Simulation summary

rev-vdW-DF2 predicts that tetragonal BaAl2S4(100) (space group No. 125) (t_film = 11.5 Å) has an IP of 6.3 eV. HSE06+D3 gives a sheet of Tl2O2ClBr (space group Pmm2) (1 layer) (remark: doubtful) an IP of 8.2 eV. rVV10 predicts that an isolated sheet of orthorhombic SnS (space group No. 36) (2 layers thick) has an IP of 4.7 eV. In experiments on SnS (Pnma), the ionisation energy is 4.71 eV (single crystal, 300 K, XPS). rVV10 gives an isolated sheet of rhombohedral HfZr2S3Se3 (space group No. 146) (number of layers: 1) an IP of 6.0 eV. r²SCAN predicts that monoclinic CaMg5Se6(010) (space group No. 12) (t_film = 17.6 Å) has an IP of 5.2 eV. LDA gives orthorhombic Cd3Zn2S5(100) (space group No. 44) (t_film = 4.0 Å) an IP of 6.1 eV. HSE gives an isolated sheet of trigonal Fe2Ga2S5 (space group No. 164) (2 layers thick) (remark: not the ground state; doubtful: the cells may be in different spin or electronic states, so their differences needn't come from the stated change) an IP of 4.9 eV. LDA gives rhombohedral ZnAlAsS(11-20) (space group No. 160) (t_film = 5.9 Å) an IP of 5.6 eV. HSE predicts that an isolated sheet of monoclinic Sn2ZrF8 (space group No. 12) (number of layers: 1) has an IP of 7.3 eV. HSE predicts that cubic Mg6Si2N(111) (space group No. 225) (t_film = 9.8 Å) has an IP of 4.1 eV. LDA predicts that a (001)-oriented slab of Tl2ZrBr6 (slab thickness of about 12 Å, indexed in the ordered cell, Br atoms nearest the surface replaced with I) has an IP of 6.3 eV. r²SCAN gives orthorhombic Pb2CdS3(100) (space group No. 71) (t_film = 4.0 Å) an IP of 5.1 eV. r²SCAN predicts that an isolated sheet of Mo2Te3Se (remark: doubtful) has an IP of 5.0 eV. HSE gives orthorhombic HoCuS2(100) (space group No. 62) (t_film = 6.7 Å) (remark: not the ground state) an IP of 6.0 eV. HSE predicts that the (100) surface of CsRbCaCl4 (space group I4mm) (8.0 Å film) has an IP of 6.8 eV. GGA-PBEsol predicts that the neutral Zn_Sn defect (site 2 of 4) in a sheet of MgSn4ZnO6 (36-atom simulation cell) (remark: doubtful) has an IP of 5.1 eV. r2SCAN+rVV10 predicts that an isolated sheet of monoclinic MgMn2Cl6 (space group No. 12) (number of layers: 1) (remark: not the ground state) has an IP of 6.9 eV. r²SCAN gives rhombohedral Ga5P2Sb3(11-20) (space group No. 160) (t_film = 6.2 Å) an IP of 5.1 eV. SCAN+rVV10 predicts that an isolated sheet of orthorhombic CuGeO3 (space group No. 51) (2 layers thick) (remark: not the ground state) has an IP of 7.0 eV. rVV10 predicts that a sheet of RhSbS3 (space group P21/m) (2 layers) has an IP of 5.3 eV. mTASK predicts that orthorhombic PbS2(010) (space group No. 58) (t_film = 10.5 Å) has an IP of 4.1 eV. HSE gives an isolated sheet of hexagonal MnBr2 (space group No. 186) (2 layers thick) an IP of 7.2 eV. r²SCAN predicts that monoclinic LaYCrN4(110) (space group No. 11) (t_film = 7.6 Å) has an IP of 4.0 eV. TASK gives hexagonal Ca3SeC3(11-20) (space group No. 187) (t_film = 10.1 Å) an IP of 3.0 eV.